At the B3LYP-D4/C-PCM level, aqueous-phase Sn–O bond scission in the SnO<sub>2</sub> cluster model Sn(OH)<sub>3</sub>-OSn(OH)<sub>3</sub> by HO<sub>2</sub>⁻ without O–O cleavage in the anion (3 additional explicit H₂O, etchant at 1 mol L⁻¹, path starting with binding of the new group at the metal center) (remark: this method missed its lab check; the metal has fewer neighbors than in many solids, so may react far more easily than its film; the metal may hold too few waters; ωB97M-V's barriers on metals are below measured ones; forms with a further bridge, which can be much lower, were left out) shows a Gibbs energy rise at 25 °C (between the two points that set ωB97M-V's barrier) of 37.1 kJ/mol.

At the r²SCAN-D4/SMD//B3LYP-D4 level, neutral Si–O bond hydrolysis in Si(OSiH<sub>3</sub>)<sub>2</sub>(OCH<sub>3</sub>)–OSiH<sub>3</sub> (SiO<sub>2</sub> cluster model) in water (+3 explicit H2O, pure H2O, associative) (remark: this method missed its lab check; the change with temperature is unreliable) shows a log10 of the Eyring rate per bond in s⁻¹ (80 °C, in pure water) of 0.4 and a log10 of the Eyring rate per bond in s⁻¹ (160 °C, in pure water) of 0.8.

According to HSE06 on r²SCAN geometries, an O atom (neighbours Ga at 1.85 Å (which has 4 O), Ga at 1.87 Å (4 O), Zn at 1.94 Å (4 O); 5.59 Å from the defect) at an O vacancy holding one H (charge 0; as H on metal; the missing O was bonded to 2 Ga and 2 Zn; nearest metals Zn at 1.7 Å, Ga at 2.1 Å, Zn at 2.4 Å, Ga at 2.5 Å and Ga at 3.5 Å) in amorphous Ga-Zn-O with Ga:Zn = 2:1 (remark: a learned potential made the glass; this form is never the stable one in HSE06) has a net s spin on the atom (in its PAW sphere) of 0.012 electrons and a net p spin on the atom (in its PAW sphere) of 0.051 electrons.

According to ωB97M-V without VV10//ωB97X-D3(BJ), gaseous AlMe3(SMe2) (name: (dimethyl sulfide)trimethylaluminium) (remark: not checked against measurements) has a mean static electronic polarizability of 17.0 Å³.

At the DFT-r2SCAN level, Mg at the bcc Mo Σ5 (210)[001] symmetric tilt GB (substituted for the most compressed Mo atom, one solute atom per 0.89 nm² of grain boundary) (remark: this method missed its lab check) shows a segregation energy from a substitutional site in bulk Mo (negative if bound) of -0.04 eV.

According to RPBE//rev-vdW-DF2, the reaction Ti(N(CH3)2)2* → Ti(CH3NCH2)(N(CH3)2)* + H* on Al-terminated γ-TiAl(110) (remark: may include the slab's own magnetism; the barrier may be too low, as DFT didn't follow the whole path) has an activation barrier from the adsorbed reactant of 0.59 eV.

According to PBEsol ΔSCF on r²SCAN+rVV10 geometries, a surface In atom (bonded to 4 O, and to Cl of the adsorbate; 1.3 Å below the adsorbate-free surface's top heavy atom) beside intact adsorbed TiCl4 on a-InGaZnO<sub>4</sub> (6.9 OH/nm²) (at a coverage of 0.86/nm²) (remark: its lab check passed, but had no case like this; one small patch, and a learned potential made the glass; the surface is metastable, as it has a lower form; a bond of the surface opens) has a core-level In 3d5/2 binding-energy shift (relative to the substrate's own line) of 0.69 eV.

According to RPBE ΔSCF on r²SCAN+rVV10 geometries, a C atom (bonded to 3 H and C; C-C 1.53 Å; one of 2 alike) of intact adsorbed AlEt3 on bare CoSi2(111), ending in a Si-Co-Si trilayer (coverage 0.91 per nm²) (remark: not checked against measurements; at best metastable, as a reacted form is lower) has a core-level C 1s binding-energy shift (relative to C bonded to 3 H and C in gaseous AlEt3, after adding the adsorbate-free surface's work function) of -1.25 eV.

At the LAK on r²SCAN geometries level, a Ga atom (bonded to 6 O; to 5 O without the defect; 2.63 Å from the defect) at interstitial H (charge -1; as a hydroxyl; nearest metals In at 2.6 Å, Ga at 2.6 Å, In at 2.8 Å, In at 2.8 Å and In at 3.1 Å) in amorphous In-Ga-O with In:Ga = 3:1 (remark: such values missed their lab check; a learned potential made the glass; it may ionize in a larger cell; metals trap two of the electrons, and in HSE06 such forms are almost never as stable as charge +1; includes a lasting rearrangement of the glass) shows a quadrupole coupling C_Q of ⁷¹Ga of 12.8 MHz.

According to DFT-r2SCAN, a vacancy of Ge in zinc-blende SiGe in F-43m (an ordered alloy, net spin 1 μB at charge -1 and 2 μB at charge -2) (remark: the same atoms are lower as another defect; the spin is unsure) has a mass-weighted displacement ΔQ between the charge states (-1/-2) of 3.07 amu^½ Å and a largest displacement of an atom between the charge states (-1/-2) of 0.18 Å.

According to a collision-limit estimate on ωB97M-V//PBE0-D3(BJ), the gas-phase reaction [GaH2Et]2 → 2 GaH2Et (remark: not checked against measurements) has a log10 of an upper bound on the high-pressure rate constant in s⁻¹ (200 °C) of 8.8, a log10 of an upper bound on the high-pressure rate constant in s⁻¹ (300 °C) of 10.7 and a log10 of an upper bound on the high-pressure rate constant in s⁻¹ (400 °C) of 12.1.

At the DD-RSH-CAM level, a P interstitial in beta-silicon nitride (remark: a lower state may be missing; this method missed its lab check) shows a transition level above valence band (+2/+1) of 2.25 eV, a transition level below conduction band (+2/+1) of 4.63 eV, a transition level above valence band (+1/0) of 3.08 eV, a transition level below conduction band (+1/0) of 3.80 eV, a transition level above valence band (0/-1) of 3.79 eV and a transition level below conduction band (0/-1) of 3.10 eV.

At the CCSD(T)//ωB97X-D3(BJ) level, the gas-phase ion-pair formation e⁻ + PbF3 → PbF2⁺ + F⁻ + e⁻ (remark: not checked against measurements) shows a thermochemical threshold energy at 0 K of 9.56 eV.

At the r²SCAN+rVV10//rev-vdW-DF2 level, Si-terminated hexagonal MoSi<sub>2</sub>(10-11) with an adsorbed layer of CHC (simulation cell of 1.07 nm² in the surface plane) (remark: not checked against measurements; the surface itself rearranges) shows a mean formation energy per adsorbate (8.4 per nm², against CH4(g) and H2(g)) of 3.49 eV, a mean formation energy per adsorbate (9.4 per nm², against CH4(g) and H2(g)) of 3.63 eV, a mean formation energy per adsorbate (12.2 per nm², against CH4(g) and H2(g)) of 3.88 eV and a mean formation energy per adsorbate (14.1 per nm², against CH4(g) and H2(g)) of 4.10 eV.

According to DFT-PBEsol, SrTiO<sub>3</sub> crystallized in a perovskite lattice ((111) film clamped to the lattice of CaRuO3, space group P-1, pseudocubic axes a ≤ b ≤ c, single domain at 0 K and fixed strain) (remark: the same calculation in r2SCAN+rVV10 missed its lab check; omits the quantum motion that keeps real SrTiO3 non-polar) has a permittivity between fields of ±1 MV/cm (normal to the film) of 247, a polarization induced by 1 MV/cm (normal to the film) of 21.75 μC/cm² and an energy density stored at 1 MV/cm (normal to the film) of 7.36 J/cm³.

According to HISS, a Mn interstitial in diamond-cubic germanium in Fd-3m, cubic (total spin moment of 5 μB in the +2 charge state and 4 μB in the +1 charge state) (remark: from an extrapolated curve; such barriers missed their lab check, and real ones can be far lower) has a classical capture barrier from the configuration-coordinate curves (electron capture at charge +2) of 0.33 eV.

At the HISS level, O at an interstitial site in amorphous In-Ga-Zn oxide (In:Ga:Zn = 1:3:2 at. ratio) (at a site where it rests at charge 0 as a peroxide ion, with O bonded to Ga at 1.87 Å, Zn at 2.03 Å, and O bonded to Zn at 2.13 Å, In at 2.20 Å, Fermi level at the conduction band minimum, against ½O2) (remark: a learned potential made the glass; not checked against measurements, and a related check on crystals missed; one site in one model) shows a formation energy (charge -2) of -2.09 eV.

According to rev-vdW-DF2, a C<sub>2</sub>H<sub>4</sub> adsorbate layer on Si-terminated IrSi(011), indexed with b < a < c (simulation cell of 1.57 nm² in the surface plane) (remark: not checked against measurements; a forced packing, past saturation; lies above a mixture of thinner and denser layers in rev-vdW-DF2) has a mean adsorption energy per adsorbate (negative if bound) (5.7 per nm²) of -1.03 eV.

According to DFT-r2SCAN, C on O's site next to Lu on Hf's site in monoclinic HfO2 in P21/c (charge +2, at a 3-fold site of O, C1 symmetry, local vibrational mode: the highest of 2, mainly a stretch of O-C) has a share of the mode's kinetic energy (on the defect's C) of 0.61, a share of the mode's kinetic energy (on an O 1.37 Å from the defect's C) of 0.34 and a share of the mode's kinetic energy (on an O 1.43 Å from the defect's C) of 0.04.

According to r²SCAN+rVV10, monoclinic (P21/c) HfO2 with Sr on 6.25% of the cation sites and compensating vacancies on 3.12% of the O sites (stress-free, one quasi-random Hf30Sr2O62 cell) (remark: not checked against measurements) has a Hill bulk modulus of 176 GPa and a Hill shear modulus of 90 GPa.

According to harmonic transition-state theory on rev-vdW-DF2, the elementary step Ru(cyclo[C(CHCH<sub>3</sub>)CHCHCHCHCH])(ads) → Ru(ads) + cyclo[C(CHCH<sub>3</sub>)CHCHCHCHCH](ads) on the Ru(10-11) surface (remark: this method missed its lab check on barriers; close to its periodic image, so may depend on the cell's size) has a log10 of the forward rate constant in s⁻¹ (200 °C) of 0.9, a log10 of the forward rate constant in s⁻¹ (300 °C) of 2.9, a log10 of the forward rate constant in s⁻¹ (400 °C) of 4.3 and a log10 of the backward rate constant in s⁻¹ (300 °C, per site at unit coverages) of 1.0.

At the HSE06 on r²SCAN geometries level, N substituting for Si at the interstitial-type Frank partial in silicon (Si) in Fd-3m, cubic (Burgers vector 1/3⟨111⟩, line along ⟨110⟩, fault plane (111), core structure: 5/7 ring, with every atom fourfold, one defect per 15.4 Å of line) (remark: the same calculation in r2SCAN missed its lab check) shows a binding energy to the dislocation (positive if they attract, charge 0) of 2.47 eV and a binding energy to the dislocation (positive if they attract, charge +1) of 2.28 eV.

According to r²SCAN+rVV10, an S vacancy near the interface of amorphous SiO2 on monolayer MoS2 (1.5 Å into the monolayer MoS2 from interface 1) (remark: one site in one model; includes a wider rearrangement of the stack; a broken-symmetry spin state; the same calculation in HSE06 missed its lab check) has a transition level above valence band of monolayer MoS2 (0/-1) of 1.33 eV.

According to PBE0-D3(BJ)//ωB97X-D3(BJ), the product complex of the gas-phase protolysis MoCp(CO)2(NO) + N2H4 → Mo(NH2NH)(CO)2(NO) + CpH (singlet) (remark: not checked against measurements) has an enthalpy at 298 K relative to the separated reactants of 82.3 kJ/mol.

At the DFT-r2SCAN level, an O atom (bonded to 3 In and 1 Zn; 3.55 Å from the defect) at interstitial H (charge -1; as H on metal; nearest metals In at 1.8 Å, Ga at 2.6 Å, Zn at 2.7 Å, Zn at 2.7 Å and In at 2.7 Å) in amorphous In-Ga-Zn oxide (In:Ga:Zn = 2:1:1) (remark: not checked against measurements; a learned potential made the glass; usually not the lowest form at this charge; includes a lasting rearrangement of the glass; without the cell's charged background, about 0.2 eV higher per unit of positive charge; with the core hole its sign may differ) shows an initial-state O 1s binding-energy shift (relative to its element's mean in the defect-free film) of -0.02 eV and an initial-state O 1s binding-energy shift (relative to the same atom without the defect) of -0.12 eV.

According to LAK on r²SCAN geometries, an O atom (bonded to 1 In and 3 Zn; 3.79 Å from the defect) at interstitial H (charge -1; as H on metal; nearest metals Zn at 1.6 Å, Zn at 1.8 Å, Zn at 1.8 Å, Zn at 2.5 Å and Zn at 3.3 Å) in amorphous In-Zn-O with In:Zn = 1:3 (remark: such values missed their lab check; a learned potential made the glass; usually not the lowest form at this charge) has a quadrupole coupling C_Q of ¹⁷O of -2.04 MHz.

At the HSE06 ΔSCF on r²SCAN+rVV10 geometries level, a C atom (bonded to H, 2 C and N; one of 2 alike) of intact adsorbed SiH3(NiPr2) on dried amorphous SiO2, with strained, exposed Si and 1.4 free OH per nm² (coverage 0.69 per nm²) (remark: its lab check passed, but had no case like this; one small patch, and a learned potential made the glass; the surface is metastable, as it has a lower form; at best metastable, as a reacted form is lower) shows a core-level C 1s binding energy (from the vacuum level of the adsorbate-free surface, calibrated to one measured line) of 291.97 eV.

According to r²SCAN on r²SCAN+rVV10 geometries, the reaction B-N + H2 → B-H + H-N of one molecule with one B-N bond in amorphous SiBCN network in which 8% of the atoms are hydrogen (simulation cell Si<sub>28</sub>B<sub>24</sub>N<sub>54</sub>C<sub>8</sub>H<sub>10</sub>) (for one 1.55 Å B–N bond chosen for a low-energy transition state, attacked B bonded to 3 N, leaving N bonded to 2 B and 1 Si at 105° and 118° to that bond) (remark: the same calculation in r2SCAN+rVV10 missed its lab check on reaction energies; the glass is a bond-switching model; this glass's gap and easiest reactions may be those of defects) has a reaction energy (from the free gas and the empty glass, negative if favourable) of -1.11 eV.

At the scalar-relativistic r²SCAN level, an isolated pair of neutral F and Sb atoms (lowest electronic state found, spin-unrestricted) shows a net number of unpaired spins (1.1 Å apart) of 2, a net number of unpaired spins (1.2 Å apart) of 2, a net number of unpaired spins (1.3 Å apart) of 2, a net number of unpaired spins (1.4 Å apart) of 2, a net number of unpaired spins (1.5 Å apart) of 2 and a net number of unpaired spins (1.6 Å apart) of 2.

At the DFT (LDA) level, P42/nmc-phase HfO<sub>2</sub> whose cation sites are 6.25% La and whose O sites are 1.56% vacant, the vacancies compensating the dopant (lattice-matched to the polar phase's (111) plane under +1% biaxial strain, own minimum-energy orientation, cation disorder from a single Hf<sub>30</sub>La<sub>2</sub>O<sub>63</sub> SQS) (remark: the same calculation in r2SCAN+rVV10 missed its lab check; the tetragonal cell is distorted, and is tetragonal only on average) shows a mean static permittivity (at fixed strain) of 31.3, a static permittivity normal to the film (at fixed strain, with its fourfold axis at about 55° to the film's normal) of 27.3, a lowest principal static permittivity (at fixed strain) of 24.0, a middle principal static permittivity (at fixed strain) of 30.7 and a highest principal static permittivity (at fixed strain) of 39.2.

At the r²SCAN+rVV10 level, the ligand transfer O* + COF2 → O-COF* + F*, which hands F to a top Mo atom (originally bonded to 6 O) on bare α-MoO3(010) (1.29 nm² cell) (remark: not checked against measurements; the slab may be too thin) shows an activation barrier (from the adsorbed state) of 1.50 eV, a transition-state energy (relative to the separated reactants) of 1.19 eV, a reverse barrier of 1.08 eV and an overall barrier (largest rise from any state to a later one) of 1.50 eV.

According to HSE06 ΔSCF on r²SCAN geometries, a substitutional Zn impurity at the Ti site in rutile titania (charge 0, atom: O with 1 O at 1.48 Å and 2 Ti at 1.98 to 2.13 Å, 2.9 Å from the defect) (remark: such values missed their lab check) has a core-level O 1s binding-energy shift (relative to the perfect crystal) of 2.43 eV.